| compound | symmetry | functional | remark | Fermi surface area summed over both spins [Å⁻²] | mean Fermi velocity [×10⁵ m/s] | density of states at the Fermi level [states/(eV atom)] |
|---|---|---|---|---|---|---|
| monoclinic CoGe | C2/m, no. 12 | r2SCAN + SOC | not checked against measurements | 25.3 | 4.77 | 0.479 |